Simulation summary

compound	symmetry	case	theory	remark	result
CuScO2, doped with 10^20.5 cm⁻³ Mg, grown at 450 °C with anion share 1 and copper share 0.5 and 10^−0.5 bar of hydrogen, annealed at 450 °C	-	-	VASP (PBEsol with hybrid band edges)	hydrogen from H2 or its compound with the anion, whichever gives it the lower chemical potential	acceptor ionization energy E_A 0.256 eV
Pt2Si3	P6_3/mmc, No. 194	(10-10) face, different surface termination	DFT-r2SCAN	-	surface formation energy 1.41 J/m^2
BaAc2Pd3	Cmcm, No. 63	(010) face	r2SCAN+rVV10	-	electron work function 1.99 eV
CsZr2Sn2Te2	I4/mmm, No. 139	-	DFT-r2SCAN	-	average volume per atom 29.5 Å³ per atom
PdAuTe2	P4/mmm, No. 123	-	r2SCAN+rVV10, for its lowest face	-	surface energy 0.33 J/m^2; work function Φ 4.79 eV
(111) facet of Rh (250 °C, 100 Pa)	-	-	VASP (RPBE)	-	min. ΔE_ex with the 2nd layer 0.00 eV; forward barrier of the O + H step 1.26 eV; E_a(OH + H) 0.92 eV; log₁₀(t_clean/s) -0.31
Rb2BaH4	I-42d, No. 122	-	r2SCAN+rVV10	-	E_f -0.42 eV per atom
EuCu4As2	R-3m	-	DFT-r2SCAN	-	magnetic moment 0.98 μB/atom
Pt/Rh(111) at 160 °C and 100 Pa	-	-	our DFT code (PBE)	counted from water less hydrogen	energy of O* 1.92 eV
ThTeF2	P21/m	-	r2SCAN+D4	-	E_f -3.25 eV per atom
ZnTe with 11% ZnSe, doped with 10^17.87 cm⁻³ P, grown at 1000 °C with anion share 0.27	-	-	HSE (33% exact exchange) defect energies with mass action	in holes, at the solubility limit	doping limit in cm⁻³ (log10) 19.13
La2Ru2Al	C2/c, No. 15	(11-1) face	DFT-r2SCAN	-	surface formation energy 0.99 J/m^2
monoclinic indium germanate	-	ion: Cu, by: interstitial, directions: 1	r2SCAN (on a learned potential's structures, which DFT didn't relax again where its forces were small, with any size correction from that potential's own relaxations)	-	Cu interstitial migration energy E_m 0.47 eV
LuTaOs2	Fm-3m, No. 225	(110) face	DFT-r2SCAN	-	surface formation energy 2.50 J/m^2
Th3Pt4Cu4	Immm, No. 71	-	DFT-r2SCAN	-	crystal density 13.72 g cm⁻³; cohesive energy (E_coh) 5.89 eV per atom; DOS at the Fermi level 0.515 per eV per atom
NpAl2Si2	P-3m1, No. 164	-	DFT-r2SCAN	-	E_f -0.34 eV per atom